{"compound": "a Si dangling bond (backed by two N and one O) with added SH near the interface of Si4O5N2 on Si(001)", "system": "4.1 Å into the amorphous Si4O5N2 from interface 1", "method": "r²SCAN", "remark": "one site in one model; this method missed its lab check", "sulfur-hydrogen bond length, charge state 0 [Å]": 1.332, "harmonic S-H stretch wavenumber, charge state 0 [cm^-1]": 2698, "fundamental S-H stretch frequency (anharmonic), charge state 0 [cm^-1]": 2564, "harmonic S-D stretch wavenumber at charge state 0 [cm^-1]": 1938, "anharmonic S-D stretch wavenumber at charge state 0 [cm^-1]": 1869}